Calculated properties

[optB88-vdW] FeCo4 [C2/m], +2% uniaxial strain along [100]: density of states within about 0.2 eV of the Fermi level = 1.039 states/eV per atom, spin polarisation near the Fermi level = -64.69 %, largest spin moment on one atom = 2.541 μB